Computed values

zinc-blende gallium arsenide (space group F-43m), tin-on-arsenic substitution (Sn_As), charge 0, spin 1/2, about C1 symmetry, nucleus: As with 4 Ga at 2.44 to 2.46 Å, 4.06 Å from the atom with the most spin / PBEsol on HSE06 geometries (remark: probably depends on the cell's size; sensitive to the k-mesh; the isotropic part lacks core polarization; in a test radical the isotropic part was over 25% off the all-electron value) / ⁷⁵As isotropic hfcc 8.99 MHz / ⁷⁵As dipolar hyperfine coupling A_dip (A∥ = A_iso + 2A_dip) 15.0 MHz